Calculated properties

DFT (r2SCAN) run on V2AlC (space group P63/mmc), Pt on V's site (remark: not checked against measurements) finished: solution energy (against bulk Pt and bulk V) = 1.76 eV
LAK ΔSCF on r²SCAN geometries run on amorphous Ga-Zn oxide (Ga:Zn = 1:5), O atom (neighbours Ga at 1.84 Å (which has 4 O), Zn at 1.91 Å (3 O), Zn at 1.99 Å (4 O); 3.03 Å from the defect) at an O vacancy (charge +2; the missing O was bonded to 1 Ga and 3 Zn; nearest metals Zn at 2.3 Å, Zn at 2.4 Å, Zn at 2.5 Å, Ga at 3.1 Å and Zn at 3.4 Å) (remark: not checked against measurements; a learned potential made the glass; includes a lasting rearrangement of the glass; without the cell's charged background, about 0.2 eV higher per unit of positive charge) finished: core-level O 1s binding-energy shift (relative to its element's mean in the defect-free film) = 0.50 eV
hybrid DFT (HSE06) run on monoclinic hafnium(IV) oxide, V_Hf–S_O center, charge -1, spin 1/2, on the O site with 3 Hf at a mean 2.08 Å, about C1 symmetry, nucleus: O with 2 Hf at 1.96 to 1.98 Å, 2.37 Å from the atom with the most spin (remark: this charge is never the stable one) finished: principal ¹⁷O hyperfine value (smallest in size) = -47.1 MHz, principal ¹⁷O hyperfine value (middle in size) = -48.2 MHz, principal ¹⁷O hyperfine value (largest in size) = -138 MHz, core-polarization part of the isotropic ¹⁷O hyperfine coupling = 25.2 MHz
HSE06 ΔSCF run on amorphous InGaZn4O7 with an amorphous HfO2 overlayer, Ga atom (bonded to 3 O at 1.86 to 1.92 Å and 1 N at 1.87 Å; bonded to the added N; 0.6 Å into the amorphous InGaZn4O7 from the interface) at an O vacancy with added N (charge -1; 0.9 Å into the amorphous InGaZn4O7 from the interface) in a stack (remark: atoms' shifts narrowly missed their lab check; one small model of the interface) finished: core-level Ga 2p binding-energy shift (relative to the mean line inside the amorphous InGaZn4O7 without the defect) = -0.74 eV